Calculations on an O atom (bonded to 2 In, 1 Ga and 1 Zn; 3.01 Å from the defect) at interstitial H (charge +1; as a hydroxyl; nearest metals Zn at 2.4 Å, Ga at 2.6 Å, Ga at 2.6 Å, In at 3.1 Å and Zn at 3.2 Å) in low-density a-InGaZnO4 (ρ = 5.53 g/cm³) with LAK on r²SCAN geometries (remark: such values missed their lab check; a learned potential made the glass) yield a ¹⁷O quadrupolar coupling constant C_Q of 2.82 MHz.